Crystal & Case & Theory & Remark & Smallest bonded Ga–O distance [Å] & Distance from Ga to its farthest bonded O neighbor [Å] & Substrate–adsorbate bond distance d(Ga–C) [Å] \\
\hline
amorphous InGaZnO$_4$ with 6.9 OH groups/nm² & surface Ga atom (bonded to 3 O, and to C of the adsorbate; 2.0 Å below the adsorbate-free surface's top heavy atom) beside reacted AlEt3 (split into C4H10Al (on O) and C2H5 (on Ga)), at a coverage of 0.86/nm² & r2SCAN+rVV10 & one small patch, and a learned potential made the glass; the surface is metastable, as it has a lower form; other products may be lower & 1.86 & 1.92 & 1.97 \\